low-cristobalite SiO2(101) (single-silanol coverage: 4.9 nm⁻²), band of the O-H stretch of hydrogen-bonded OH bonded to Hf (mixed with the O-H stretch of weakly hydrogen-bonded OH bonded to Si; one mode per cell) at the reacting site after the step O-HfBr3* + H2O → O-HfBr2(OH)* + HBr (earlier: HfBr4 binds at O-H and loses Br as HBr), computational cell 1.6 nm² in area | rev-vdW-DF2 (remark: not checked against measurements; the product may have lower forms) | IIR per cell (E ⊥ surface) 12 km/mol